First-principles data

PET-OMAD-S (machine-learned potential) run on SnSiGe2 in P3m1, no. 156, (11-20)-oriented surface, 8.2 Å film, hydrogen-capped finished: surface formation energy with respect to the bulk and H2 molecules = 0.234 J/m2
PBE+D3(BJ) run on Ga2SeS in P3m1, sheet, 3 layers finished: cleaving energy = 0.31 J/m2
DFT (LDA) run on ZnGe2SiTe2 in R3m, sheet, 1 layer (remark: doubtful) finished: electronic density of states near the Fermi level (within about 0.2 eV) = 0.241 states/eV per atom
DFT (PBEsol) run on SnSi3O8 in Immm, no. 71, Ag_Si center (6-fold site), 1 in 12 (remark: doubtful: it includes the strain energy of another functional's geometry) finished: substitution energy = 9.76 eV
DFT (PBEsol) run on TiCrC2 in R-3m finished: atomic volume = 8.9 A^3/atom
DFT (LDA) run on LaNi2Ge2 in I4/mmm finished: electronic density of states near the Fermi level (within about 0.4 eV) = 0.746 states/eV per atom
DFT (PBEsol) run on NaBiSn2O6 in R3, no. 146, Ga_Sn center (site 2 of 2), 1 in 6 finished: net magnetic moment of the simulation cell (spin only) = 0.907 μ_B, largest local spin magnetic moment μ_spin = 0.160 μ_B
DFT (PBE) run on TiIrO4 in Cmmm, (010) surface, 13.1 Å film finished: calculated electronic band gap = 0.00 eV
DFT (PBEsol) run on CaCo2As2, (101) slab, about 11 Å thick (on the ordered crystal's own axes), with Sb for the outermost As finished: mean nearest-neighbour distance = 2.419 Å, vertical height h between the lowest and highest atoms = 10.71 Å, substituent–host nearest-neighbor distance in the film = 2.378 Å
DFT (r2SCAN) run on AlB2P3 in Cmc21, Si substituting for Al, 1 in 12 (remark: doubtful: it includes the strain energy of another functional's geometry) finished: substitution energy = 1.65 eV
PET-MAD-S 1.6 (machine-learned potential) run on Cs2SrPbF6 in Fm-3m finished: shear modulus (VRH average) = 19.03 GPa, VRH-averaged elastic modulus E = 49.79 GPa, maximum zone-centre phonon frequency ω_max of the modelled cell = 426.9 cm-1, Poisson's ratio (Voigt–Reuss–Hill average) = 0.308, polycrystalline longitudinal elastic wave velocity vl = 3.679 km/s, polycrystalline transverse sound velocity = 1.936 km/s
PET-OMat-S (machine-learned potential) run on TaNbC in P3m1, no. 156 (remark: without LO-TO splitting) finished: highest phonon wavenumber at q = 0 (without LO–TO splitting) = 630 cm-1
DFT (r2SCAN) run on RuRhAl2 in P4/mmm, no. 123 (remark: doubtful: the average over energy may be far from the value at the Fermi level itself, and can even change the other way) finished: electronic density of states near the Fermi level (within about 0.4 eV) = 0.438 states/eV per atom
DFT (PBE) run on In4Al2P3As3 in Cm, no. 8 finished: average electron effective mass = 0.05 m_0
DFT (PBEsol) run on CoB in Pnma, (001) surface, 7.8 Å film finished: mean nearest-neighbour distance = 1.904 Å, slab thickness between the outermost nuclei = 6.558 Å, closest atom–atom distance = 1.734 Å
DFT (PBEsol) run on CoNiB2 in Amm2, no. 38, (010)-oriented surface, 8.6 Å film finished: E_vac − EF = 5.05 eV
PBE+D3(BJ) run on ReVS3Te in Pmn21, no. 31 (remark: doubtful: the gap is so narrow that the bands may be inverted) finished: average electron effective mass = 0.51 m_0
PET-OMAD-S+D3(BJ) (machine-learned potential) run on ScInN2 in P4/mmm, no. 123 finished: formation energy from the elements = -1.02 eV atom⁻¹
HSE06@PBE run on MoSeTe in P-3m1, no. 164 finished: calculated electronic band gap = 0.90 eV
HSE06@PBE run on SnGeSe2 in Cmc21, (110) surface, 4.2 Å film finished: calculated Eg^dir = 1.851 eV
DFT (PBE) run on AgCu4Al5 in Cm, neutral Cu vacancy (next to 2 Ag, 7 Al and 3 Cu), 30-atom cell, from the pure elements (remark: doubtful: it includes the strain energy of another functional's geometry) finished: ΔEf = 0.76 eV
DFT (r2SCAN) run on Hg3Zn2CdS3Se3 in P31m, no. 157, (10-10)-oriented surface, 18.5 Å film finished: ionisation energy = 5.80 eV
DFT (PBE) run on PdNi in R-3m, no. 166, (11-20)-oriented surface, 4.0 Å film finished: total magnetic moment per atom = 0.59 μB/atom
DFT (PBEsol) run on TaNb3Ru4 in Cmmm, no. 65, (010)-oriented surface, 5.9 Å film finished: E_vac − EF = 4.51 eV